## hexagonal lanthanum sesquioxide, Hf dopant on a La site paired with a vacancy on the O sublattice, charge 0, spin 1/2, on the O site with 4 La at a mean 2.39 Å, about Cs symmetry, nucleus: La with 7 O at 2.37 to 2.78 Å, 3.86 Å from the atom with the most spin
PBEsol on HSE06 geometries results
remark: hardly checked against measurements for such a metal; this charge is never the stable one; the orbital term is left out, and may be large; the isotropic part lacks core polarization
isotropic HFCC for lanthanum-139: -3.33 MHz
b(¹³⁹La) (A∥ = a$_{iso}$ + 2b): 2.63 MHz